Computed values

Task: estimate the HSE06 on r2SCAN geometries result for an O atom (bonded to 2 In and 1 Ga; to 2 In, 1 Ga and 1 Zn without the defect; 3.30 Å from the defect) at an O vacancy holding one H (charge -1; as H on metal; the missing O was bonded to 2 In and 1 Ga; nearest metals In at 1.6 Å, In at 2.0 Å, In at 2.9 Å, In at 3.5 Å and Ga at 3.5 Å) in amorphous InGaZnO4 of low density (5.24 g/cm³) (remark: such values missed their lab check; a learned potential made the glass; metals trap two of the electrons, and in HSE06 such forms are almost never as stable as charge +1).
Answer: quadrupole coupling C_Q of ¹⁷O 3.02 MHz